First-principles data

crystal & space group & functional & result \\
\hline
Fe5Cu & Cmmm & r²SCAN & absorption of a small sphere in water (400 to 700 nm) 17 μm²/μm³; absorption of a small sphere in water (700 to 1350 nm) 5.7 μm²/μm³ \\
YRu₂Ge₂ & I4/mmm & r²SCAN & electrons per atom (filled shells, Ge 4p) 2.8; band centre from the Fermi level (filled shells, Ge 4p) -3.56 eV \\
CaLa₄Te₅ & I4/mmm & r2SCAN+rVV10 & interband ε2 (0.5 eV) 29; interband ε2 (0.75 eV) 8.6; interband ε2 (1 eV) 4.1; interband ε2 (1.25 eV) 2.3; interband ε2 (1.5 eV) 2.5; interband ε2 (2 eV) 3.2 \\
Ba₂Ag₅In₅ & Amm2 & r²SCAN & formation energy -0.30 eV/atom \\
La₂Tc₂O₇ & Fd3̄m & HSE06 & theoretical band gap 2.77 eV \\
Mg(NO3)3 & Cc & r²SCAN & formation energy -0.60 eV/atom \\
Y₄ZnTe₃ & Cmmm & r2SCAN+rVV10 & wavelength (dip in reflectance) 500 nm; reflectance (dip in reflectance) 26 % \\
La₂Ir₃GaSi₄ & P4̄m2 & r²SCAN & volume 18.0 Å³/atom \\